Computed values

[r²SCAN] Ga₄CuPt₃Y₂ (C222): mean density of states in a window of roughly ±0.4 eV centred on E_F = 0.496 states/eV per atom
[SOGGA] Al₄Co₂Sc₃ (P6̄), neutral Al on the Sc site, 27-atom cell: mean density of states in a window of roughly ±0.4 eV centred on E_F = 0.583 states/eV per atom, spin polarization near the Fermi level = -7.33 %, total spin magnetic moment of the cell = 1.352 Bohr magnetons, maximum local spin moment = 0.480 Bohr magnetons
[r2SCAN+D3(BJ)] HfTi3C2N2 (R-3m): mean density of states in a window of roughly ±0.4 eV centred on E_F = 0.311 states/eV per atom
[GGA-PBEsol] Ca3Mg2Au3 (P63/mcm), neutral Mg-on-Ca antisite, 32-atom cell: mean density of states in a window of roughly ±0.4 eV centred on E_F = 0.526 states/eV per atom
[r2SCAN+SOC] Ge₂Si₃C₅ (P1), substitutional Ga on the Ge site (next to 1 C), 1 in 8: mean density of states in a window of roughly ±0.4 eV centred on E_F = 0.081 states/eV per atom
[TM] MnFeAl2 (I-4m2): mean density of states in a window of roughly ±0.4 eV centred on E_F = 0.620 states/eV per atom, spin polarization near the Fermi level = -46.02 %, maximum local spin moment = 2.806 Bohr magnetons
[GGA-PBEsol] Sn₂Ti₅ (C2/m), neutral Ti vacancy (site 3 of 3), 28-atom cell: mean density of states in a window of roughly ±0.4 eV centred on E_F = 1.183 states/eV per atom
[GGA-PBEsol] Al₅Mo (C2/c), substitutional Re on the Mo site, 1 in 6: mean density of states in a window of roughly ±0.4 eV centred on E_F = 0.293 states/eV per atom
[GGA-PBEsol] cubic Fe₃O₄, substitutional Cl on the O site, 1 in 16 (remark: doubtful: the cells may be in different spin or electronic states, so their differences needn't come from the stated change): mean density of states in a window of roughly ±0.4 eV centred on E_F = 0.836 states/eV per atom, spin polarization near the Fermi level = -60.93 %, total spin magnetic moment of the cell = 38.56 Bohr magnetons, maximum local spin moment = 3.678 Bohr magnetons
[r2SCAN+rVV10] Ag₃AsO₄ (P4̄3n), substitutional Cu on the As site, 1 in 4: mean density of states in a window of roughly ±0.4 eV centred on E_F = 0.370 states/eV per atom, spin polarization near the Fermi level = -50.32 %, total spin magnetic moment of the cell = 3.996 Bohr magnetons, maximum local spin moment = 0.914 Bohr magnetons
[GGA-PBEsol] Pd₇MgAs₂Te₂ (I4/mmm): mean density of states in a window of roughly ±0.4 eV centred on E_F = 0.405 states/eV per atom
[GGA-PBEsol] Cu₄YMg (F4̄3m), neutral Y vacancy, 24-atom cell: mean density of states in a window of roughly ±0.4 eV centred on E_F = 0.504 states/eV per atom
[r2SCAN+SOC] Sc3As2Te (P63/mmc), Br substituting for Te, 1 in 8: mean density of states in a window of roughly ±0.4 eV centred on E_F = 0.319 states/eV per atom
[rev-vdW-DF2] In₃Au₄Ba₂Sb (C222): mean density of states in a window of roughly ±0.4 eV centred on E_F = 0.526 states/eV per atom
[r2SCAN+D3(BJ)] Hf₃S₃Se₂Te (P3m1), neutral S on the Te site, 36-atom cell: mean density of states in a window of roughly ±0.4 eV centred on E_F = 0.113 states/eV per atom
[OFR2] AuPt₂Sc₃ (P4/mmm) (remark: doubtful: the average over energy may be far from the value at the Fermi level itself, and can even change the other way): mean density of states in a window of roughly ±0.4 eV centred on E_F = 0.621 states/eV per atom
[BLYP] Mg3Au (P63cm): mean density of states in a window of roughly ±0.4 eV centred on E_F = 0.313 states/eV per atom
[GGA-PBEsol] V3Ag2SbS6 (P31m), P substituting for S (3-fold site), 1 in 18: mean density of states in a window of roughly ±0.4 eV centred on E_F = 0.536 states/eV per atom
[EV93] Pt₇Co₅ (Cm), neutral H interstitial defect, 36-atom cell: mean density of states in a window of roughly ±0.4 eV centred on E_F = 0.995 states/eV per atom, spin polarization near the Fermi level = -48.45 %, total spin magnetic moment of the cell = 34.7 Bohr magnetons, maximum local spin moment = 1.946 Bohr magnetons
[r²SCAN] Zn₃AuPd₅Mg₃ (Imm2): mean density of states in a window of roughly ±0.4 eV centred on E_F = 0.272 states/eV per atom, arithmetic mean of the Voigt and Reuss shear moduli = 50.99 GPa, Hill-averaged Young's modulus = 135.0 GPa, max. Γ phonon freq. (computed cell) = 284.7 cm-1, ν (Hill average) = 0.324, v_L (polycrystal) = 4.603 km s⁻¹
[TM] AlAgAu₂Te₄ (I4̄2m), substitutional Bi on the Au site, 1 in 8: mean density of states in a window of roughly ±0.4 eV centred on E_F = 0.501 states/eV per atom
[LDA] In₂Ag₇Ba₃ (R3̄m): mean density of states in a window of roughly ±0.4 eV centred on E_F = 0.503 states/eV per atom
[r2SCAN+rVV10] SnPd₅Ge (P4/mmm), neutral Pd on the Sn site, 28-atom cell: mean density of states in a window of roughly ±0.4 eV centred on E_F = 0.373 states/eV per atom
[optB86b-vdW] Au4CuSn3 (P-6m2): mean density of states in a window of roughly ±0.4 eV centred on E_F = 0.392 states/eV per atom
[rVV10] 1T-TiS₂: mean density of states in a window of roughly ±0.4 eV centred on E_F = 0.249 states/eV per atom
[optB88-vdW] In3GaP2Sb2 (Pm), Cd substituting for In (site 1 of 3), 1 in 12: mean density of states in a window of roughly ±0.4 eV centred on E_F = 0.145 states/eV per atom
[r2SCAN+D3(BJ)-ATM+SOC] CuMgSb (Pnma): mean density of states in a window of roughly ±0.4 eV centred on E_F = 0.111 states/eV per atom
[HSE] Zr6GaAl (P-6m2): mean density of states in a window of roughly ±0.4 eV centred on E_F = 0.624 states/eV per atom
[r2SCAN-L] Pd₂Ge (I4/mmm): mean density of states in a window of roughly ±0.4 eV centred on E_F = 0.370 states/eV per atom
[r2SCAN+rVV10] SrMgNiGa (R3m): mean density of states in a window of roughly ±0.4 eV centred on E_F = 0.573 states/eV per atom
[GGA-PBEsol] NiCo₅Ge₂Si₄ (Pmm2), substitutional Au on the Ni site, 1 in 4: mean density of states in a window of roughly ±0.4 eV centred on E_F = 0.592 states/eV per atom, spin polarization near the Fermi level = -8.15 %, total spin magnetic moment of the cell = 4.404 Bohr magnetons, maximum local spin moment = 0.489 Bohr magnetons
[r²SCAN] Cu₇Pt₅ (C2/m), neutral Cu on the Pt site (site 3 of 3), 36-atom cell: mean density of states in a window of roughly ±0.4 eV centred on E_F = 0.556 states/eV per atom